formula, space group, system, theory, remark, result
La₂CuPS₅, Ima2, -, HISS, -, volume 21 Å³/atom
Ag2Ni3Zn, P4/mmm, -, PET-OMat-S (machine-learned potential), -, shear modulus (Hill average) 37.34 GPa; Young's modulus (Hill average) 102.5 GPa; elastic constant C11 174.4 GPa; elastic constant C12 98.11 GPa; elastic constant C13 131.0 GPa; elastic constant C33 140.3 GPa
PtCuZn, I4mm, -, GGA-PBEsol, -, energy of formation -0.3 eV/atom
IrInS, Pmn2₁, -, GGA-PBEsol, -, energy of formation -0.3 eV/atom
Ga₆P₅As, P-4m2, -, B3PW91, -, calculated smallest direct gap 2.656 eV
ScAgSe₂, R3m, +1.5% uniaxial strain along [0001], r²SCAN, -, mean transverse strain -0.525 %
CaSrZnN₂, I4mm, -, GGA-PBEsol, -, bulk modulus 78 GPa
SrV2O6, C2/m, at 6 GPa, DD-r2SCANH, -, calculated smallest direct gap 4.666 eV
La₂PbTiO₆, R-3, -, GGA-PBEsol, doubtful, mean electron mass 2.54 m_e
CaNa₂S₂, P-3m1, -, rev-vdW-DF2, -, lowest optical phonon at the zone centre (negative if imaginary) 134.2 cm⁻¹
SiGe₉, Cm, -, GGA-PBEsol, without LO-TO splitting, top optical phonon 382 cm-1
KNaMgSiS₄, I222, -, r²SCAN, -, energy of formation -1.3 eV/atom
PtPd₅, P-6m2, on the lattice of PtAg5, r²SCAN, -, "resistivity times mean free path, ρλ (along c) 9.220 10⁻¹⁶ Ω m²"
MgAu₂SiTe₄, I-42m, -, GGA-PBEsol, without LO-TO splitting, top optical phonon 333 cm-1
MgH₄O₂Cl₂, C2/m, -, GGA-PBEsol, -, static permittivity 6
Ca₂Pd₃Si, R-3m, -, HSE, -, bulk modulus 97 GPa